First-principles data

Calculations on the point defect Mo(Cr) in rhombohedral Fe3CrNb2 (space group R-3m) (1 of 4 replaced) with PBEsol+DMFT yield a largest lasting magnetic moment of any d shell in the paramagnetic regime of 0.431 Bohr magnetons and a largest unscreened (instantaneous) d-shell local moment of 1.974 Bohr magnetons. Calculations on Fe2Co3Pt5 (space group P4/mmm) with PBEsol+DMFT yield a largest lasting magnetic moment of any d shell in the paramagnetic regime of 2.561 Bohr magnetons and a largest unscreened (instantaneous) d-shell local moment of 2.812 Bohr magnetons. With PBEsol+DMFT, we obtain for a neutral Ru vacancy in TaRuCoGa (space group F-43m) (32-atom cell) a largest lasting magnetic moment of any d shell in the paramagnetic regime of 0.609 Bohr magnetons and a largest unscreened (instantaneous) d-shell local moment of 1.510 Bohr magnetons. Calculations on a (100)-oriented tetragonal FeLaCN surface (space group P4/nmm) (3.6 Å thick layer) with PBEsol+DMFT yield a largest lasting magnetic moment of any d shell in the paramagnetic regime of 0.767 Bohr magnetons and a largest unscreened (instantaneous) d-shell local moment of 1.908 Bohr magnetons. With PBEsol+DMFT, we obtain for MnNi6In (space group P4/mmm) a largest lasting magnetic moment of any d shell in the paramagnetic regime of 3.412 Bohr magnetons and a largest unscreened (instantaneous) d-shell local moment of 3.606 Bohr magnetons. Calculations on a neutral Ag-on-Cr antisite in Ag2NiCr2Se6 (space group C2/m) (33-atom cell) with PBEsol+DMFT yield a largest lasting magnetic moment of any d shell in the paramagnetic regime of 3.287 Bohr magnetons and a largest unscreened (instantaneous) d-shell local moment of 3.502 Bohr magnetons. With PBEsol+DMFT, we obtain for a (110)-oriented tetragonal Al2MnTi surface (space group P4/mmm) (3.9 Å thick layer) a largest lasting magnetic moment of any d shell in the paramagnetic regime of 3.513 Bohr magnetons and a largest unscreened (instantaneous) d-shell local moment of 3.646 Bohr magnetons. With PBEsol+DMFT, we obtain for a (110)-oriented tetragonal ordered W0.5Mo0.5GeSi surface (space group P4/mmm) (6.9 Å thick layer) a largest lasting magnetic moment of any d shell in the paramagnetic regime of 0.242 Bohr magnetons, a largest unscreened (instantaneous) d-shell local moment of 1.785 Bohr magnetons and a quasiparticle mass enhancement factor m*/mb of 1.083. Calculations on δ-Ni2Al3 (space group P-3m1) with PBEsol+DMFT yield a largest lasting magnetic moment of any d shell in the paramagnetic regime of 0.037 Bohr magnetons, a largest unscreened (instantaneous) d-shell local moment of 0.939 Bohr magnetons and a quasiparticle mass enhancement factor m*/mb of 1.102. With PBEsol+DMFT, we obtain for the point defect Sn(Nb)^× (site 1 of 2) in hexagonal SnZnNb4C2 (space group P-6m2) (simulation box of 32 atoms) a largest lasting magnetic moment of any d shell in the paramagnetic regime of 0.106 Bohr magnetons and a largest unscreened (instantaneous) d-shell local moment of 1.719 Bohr magnetons. With PBEsol+DMFT, we obtain for triclinic MnMgBr6 (space group P-1) a largest lasting magnetic moment of any d shell in the paramagnetic regime of 3.437 Bohr magnetons and a largest unscreened (instantaneous) d-shell local moment of 3.635 Bohr magnetons. Calculations on the point defect Au(Co) in L21 GaCo2Fe (1 of 16 replaced) with PBEsol+DMFT yield a largest lasting magnetic moment of any d shell in the paramagnetic regime of 2.603 Bohr magnetons and a largest unscreened (instantaneous) d-shell local moment of 2.798 Bohr magnetons. With PBEsol+DMFT, we obtain for tetragonal Al4Ti2Y (space group I4/mmm) a largest lasting magnetic moment of any d shell in the paramagnetic regime of 0.350 Bohr magnetons, a largest unscreened (instantaneous) d-shell local moment of 1.681 Bohr magnetons and a quasiparticle mass enhancement factor m*/mb of 1.212. Calculations on MnFe2Ni2 (space group C2/m) with PBEsol+DMFT yield a largest lasting magnetic moment of any d shell in the paramagnetic regime of 0.889 Bohr magnetons, a largest unscreened (instantaneous) d-shell local moment of 2.131 Bohr magnetons and a quasiparticle mass enhancement factor m*/mb of 2.026. Calculations on the point defect Co(Ga) in NaCl-type GaN (x_Co = 12.5%) with PBEsol+DMFT yield a largest lasting magnetic moment of any d shell in the paramagnetic regime of 0.050 Bohr magnetons and a largest unscreened (instantaneous) d-shell local moment of 1.129 Bohr magnetons. Calculations on the (100) surface of YFeIrSi2 (space group I-4m2) (8.0 Å film) with PBEsol+DMFT yield a largest lasting magnetic moment of any d shell in the paramagnetic regime of 2.087 Bohr magnetons and a largest unscreened (instantaneous) d-shell local moment of 2.418 Bohr magnetons. Calculations on the point defect Fe(Mn) in tetragonal CrMnYSi2 (space group I-4m2) (1 of 5 replaced) with PBEsol+DMFT yield a largest lasting magnetic moment of any d shell in the paramagnetic regime of 2.655 Bohr magnetons and a largest unscreened (instantaneous) d-shell local moment of 3.174 Bohr magnetons. Calculations on Sn substituting for Sb in SrMn2Sb2 (space group P-3m1) (1 in 12) with PBEsol+DMFT yield a largest lasting magnetic moment of any d shell in the paramagnetic regime of 4.737 Bohr magnetons and a largest unscreened (instantaneous) d-shell local moment of 4.766 Bohr magnetons. With PBEsol+DMFT, we obtain for the point defect Mn(Lu) in M-fergusonite NbLuO4 (1 of 4 replaced) a largest lasting magnetic moment of any d shell in the paramagnetic regime of 3.923 Bohr magnetons and a largest unscreened (instantaneous) d-shell local moment of 3.999 Bohr magnetons. Calculations on the point defect Cr(Fe) (site 2 of 4) in cubic Fe13Ge3 (space group Pm-3m) (1 of 26 replaced) with PBEsol+DMFT yield a largest lasting magnetic moment of any d shell in the paramagnetic regime of 2.434 Bohr magnetons and a largest unscreened (instantaneous) d-shell local moment of 2.659 Bohr magnetons. Calculations on a slab cut parallel to the (0001) plane of SnGa2Mn2 (thickness t ≈ 15 Å (ordered-cell indices)) with PBEsol+DMFT yield a largest lasting magnetic moment of any d shell in the paramagnetic regime of 2.818 Bohr magnetons and a largest unscreened (instantaneous) d-shell local moment of 3.141 Bohr magnetons. With PBEsol+DMFT, we obtain for the point defect Cd(Si) in A15 Mo3Si (x_Cd = 25%) a largest lasting magnetic moment of any d shell in the paramagnetic regime of 0.081 Bohr magnetons and a largest unscreened (instantaneous) d-shell local moment of 1.750 Bohr magnetons. With PBEsol+DMFT, we obtain for the point defect W(Ti) in tetragonal TiSrO3 (space group I4/mcm) (1 of 8 replaced) a largest lasting magnetic moment of any d shell in the paramagnetic regime of 0.063 Bohr magnetons and a largest unscreened (instantaneous) d-shell local moment of 1.182 Bohr magnetons. Calculations on orthorhombic Nb5Si2P (space group Fmmm) with PBEsol+DMFT yield a largest lasting magnetic moment of any d shell in the paramagnetic regime of 0.060 Bohr magnetons and a largest unscreened (instantaneous) d-shell local moment of 1.719 Bohr magnetons.